DFT results

Q: What does DFT-PBEsol give for the jump of one host Mo atom into a neighboring Mo vacancy in Al8Mo3 [C2/m] (3.63 Å jump with fractional vector 0, -1, 0, from the 4i Mo site to an equivalent one, cell with β = 101°) (remark: not checked against measurements)?
A: The migration barrier is 6.09 eV.

Task: estimate the DFT-PBEsol result for the impurity-diffusion jump of one copper atom into a neighboring ruthenium vacancy in hexagonal ruthenium [P6$_{3}$/mmc] (2.7 Å jump with fractional vector 1, 1, 0) (remark: not checked against measurements).
Answer: migration barrier 1.23 eV

Task: estimate the DFT-PBEsol result for the hop of a host Al atom into an adjacent Al vacancy in tetragonal vanadium trialuminide [I4/mmm] (2.65 Å jump with fractional vector -0.5, 0.5, 0, from the 4d Al site to an equivalent one, D022 structure) (remark: not checked against measurements).
Answer: migration barrier 0.44 eV

Q: What does RPBE give for the hop of a host Al atom into an adjacent Al vacancy in orthorhombic Al$_{6}$Re [Cmcm] (2.66 Å jump with fractional vector 0.35, 0, 0, from the 8e Al site to an equivalent one) (remark: not checked against measurements)?
A: The migration barrier is 0.25 eV.